First-principles data

1. monoclinic InSb₃STe₅ (space group Cm), two-dimensional (2D) nanosheet, 3 ML: HISS (remark: doubtful) IP 5.51 eV